DFT results

* Mg-Pt compound Mg4Pt3 (No. 166), (0001) slab, t_film = 21.2 Å: HSE06 work function Φ 3.33 eV
* hafnium ruthenium silicide HfRuSi (No. 62), (100) slab, t_film = 12.7 Å: r2SCAN work function Φ 4.74 eV